Ir replacing Si in alpha-silicon nitride (Wyckoff position 6c, coordinated by 4 N at an average distance of 1.74 Å) was studied in r²SCAN, where its distance from the Ir atom to its nearest neighbour, N (charge +2) equals 1.85 Å, its displacement of the Ir atom from the lattice site (charge +2) equals 0.29 Å, its distance from the Ir atom to its nearest neighbour, N (charge +1) equals 1.85 Å, its displacement of the Ir atom from the lattice site (charge +1) equals 0.32 Å, its distance from the Ir atom to its nearest neighbour, N (charge 0) equals 1.89 Å and its displacement of the Ir atom from the lattice site (charge 0) equals 0.35 Å.
The reaction O-[C2H6ClSi]* + MoO2Cl2 → O-MoOCl2(O[C2H6ClSi])* at a full inhibitor layer of dichlorodimethylsilane (bound by SiMe2Cl2 + H* → SiC2H6Cl* + HCl; 2.8 per nm²), less one molecule per cell, on a-SiO2 (4.1 OH/nm²) (simulation cell cross-section 1.45 nm²) was studied in ωB97M-V//r2SCAN+rVV10 (remark: not checked against measurements; one patch of a glass that a learned potential made; the slab has a lower form), where its reaction energy (from the separated reactants to the adsorbed products) equals -0.36 eV.
Within ωB97M-V/SMD//B3LYP-D4 with 12 explicit outer waters, C3H4N2 binding to [Co(H2O)6]³⁺ in water (giving [Co(C3H4N2)(H2O)5]³⁺ + H2O) (ligand, in any protonation state: imidazole) (remark: this method missed its lab check; the method's mean absolute error on like measurements is 1.8 log units; a ligand is largely a radical, so the oxidation state is only formal; a species may have a lower form) is found to have a log10 of the binding constant at 25 °C of 0.1 and a standard Gibbs energy of reaction at 25 °C of -0.8 kJ/mol.
originally adsorbate-free Si(100) with buckled dimer rows in p(2×2) order, with 6.8 Br nm⁻² added by adsorption (1.18 nm^2 surface supercell) was studied in r2SCAN+rVV10 (remark: from a provisional projection), where its mean ICOHP of the intact back bonds to Si before the modification (surface Si bonded to 1 Br of the added atoms) equals -5.59 eV and its mean ICOHP of the intact back bonds to Si after the modification (surface Si bonded to 1 Br of the added atoms) equals -5.28 eV.
gaseous SFCl⁻ (doublet, anion of: chlorofluorosulfur) was studied in ωB97X-D3(BJ), where its zero-point energy equals 0.053 eV.
Within optB88-vdW//r2SCAN+rVV10, the reaction [C4H9S]* + MoCl5 → Cl* + [C4H9S]MoCl4 at a full inhibitor layer of butanethiol (bound by BuSH + OH* → C4H9S* + H2O; 5.7 per nm²) on wurtzite-structure (B4) CoO(0001) with 5.7 bridging OH per nm², standing in for the native oxide of cobalt (simulation cell cross-section 1.40 nm²) (remark: not checked against measurements; other bonds change too; the separated products may be too high; this method nearly closes the oxide's gap) is found to have a reaction energy (from the separated reactants to the separated products) of -0.02 eV.
the gas-phase dissociative electron attachment e⁻ + TaCl4(OtBu) → TaCl3(OtBu) + Cl⁻ was studied in B2GP-PLYP-D3(BJ)//ωB97X-D3(BJ) (remark: not checked against measurements), where its thermochemical threshold energy at 0 K equals 0.54 eV.
InMe3 adsorbed on bare CoSi2(111), ending in a Si-Co-Si trilayer (molecular adsorption, coverage 0.91 nm⁻²) was studied in rev-vdW-DF2 (remark: at best metastable, as a reacted form is lower in r2SCAN+rVV10), where its shortest bond from adsorbate In to surface Co equals 2.97 Å.
Hf-substituted SnO2 (P42/mnm, 3.12% of the Sn sublattice, dopant concentration 8.6×10²⁰ cm⁻³) (neutral dopants on a regular lattice, r2SCAN cell of the dopant-free crystal, SOC off) was studied in r²SCAN (remark: not checked against measurements), where its dopant scattering potential for electrons (rms matrix element times cell volume, between states 0.66 Å⁻¹ apart and 1.28 eV from the band edge) equals 62 eV Å³.
Within DD-PBE0 on HSE06 geometries, Ge replacing Ga paired with a vacant Ga site in gallium nitride (charge +1, spin 3/2, about C1 symmetry, nucleus: Ga with 4 N at 1.93 to 1.94 Å, 3.89 Å from the atom with the most spin, mean of 3 alike) (remark: the ground state is unsure) is found to have a quadrupole coupling eQVzz/h of ⁶⁹Ga of 11.1 MHz and a net spin on the atom (in its Voronoi cell) of -0.004 electrons.
interstitial W inside the layer in free-standing monolayer WSe2 (2H) under 2% biaxial tension was studied in HSE (remark: a charge is only barely stable), where its most stable charge with Fermi level in mid gap equals 0.00 e, its highest stable charge equals 1 e and its lowest stable charge equals -1 e.
Within CCSD(T)//ωB97X-D3(BJ), gaseous BClBr (name: bromochloroboron) is found to have an adiabatic ionization energy of 7.23 eV.